DFT results

gas-phase ligand metathesis of dicarbonyl(cyclopentadienyl)ethylruthenium with SiH(CH3)3 giving dicarbonyl(cyclopentadienyl)hydridoruthenium and Si(CH2CH3)(CH3)3 by ωB97M-V//ωB97X-D3(BJ) (remark: not checked against measurements; part of the path wasn't followed, so the barrier may be higher) -> activation enthalpy ΔH‡ at 298 K for the singlet pathway from isolated reactants 185.0 kJ/mol